Calculated properties

| compound | symmetry | method | remark | density [g/cm³] |
|---|---|---|---|---|
| SrPdP2 | Cmcm, no. 63 | DFT (r2SCAN) | - | 5.40 |
| In7Ga5 | Pmm2, no. 25 | DFT (r2SCAN) | - | 6.97 |
| Zr6Fe16Si7 | I4/mmm, no. 139 | DFT (r2SCAN) | - | 6.88 |
| MgGa6Al | P4/mmm, no. 123 | DFT (r2SCAN) | - | 5.14 |
| NiFe5(PO4)6 | P1 | r²SCAN+U | - | 3.54 |
| Ag3Cr(PO4)2 | C2/m, no. 12 | r²SCAN+U | - | 5.66 |
| A15 Ta3Au | - | DFT (r2SCAN) | - | 17.4 |
| B2 MnHg | - | DFT (r2SCAN) | - | 11.6 |
| TeSO4 | C2/c, no. 15 | r²SCAN+rVV10 | - | 3.32 |
| TiMo3N4 | Pm-3m, no. 221 | DFT (r2SCAN) | - | 8.07 |
| C15 LaRu2 | - | DFT (r2SCAN) | elastically unstable | 9.96 |
| Sc4FeRu3 | I4/mmm, no. 139 | DFT (r2SCAN) | - | 6.77 |
| La2CoGa10 | I4/mmm, no. 139 | DFT (r2SCAN) | - | 7.00 |
| TiCo4Al5 | P4/mmm | DFT (r2SCAN) | - | 5.66 |
| CaAg4In2 | R-3m, no. 166 | DFT (r2SCAN) | elastically unstable | 7.60 |
| Sr2RhSnO6 | P21/c, no. 14 | DFT (r2SCAN) | - | 6.44 |
| Mg2Ti7O15 | P21/m, no. 11 | r²SCAN+U | - | 3.75 |
| Sr2CrWO6 | I4/mmm, no. 139 | r²SCAN+U | - | 6.92 |
| ZrBr | R-3m, no. 166 | r²SCAN+rVV10 | - | 5.66 |
| Ti5Ni6Al | Immm, no. 71 | DFT (r2SCAN) | - | 6.56 |
| WO2F | C2/c, no. 15 | r²SCAN+U | - | 6.59 |
| MnTaNbO6 | P42nm, no. 102 | r²SCAN+U | - | 6.63 |
| PtAu4Zn5 | P4/mmm, no. 123 | DFT (r2SCAN) | elastically unstable | 14.2 |
| Bi2IrO6 | P42/mnm, no. 136 | DFT (r2SCAN) | - | 9.25 |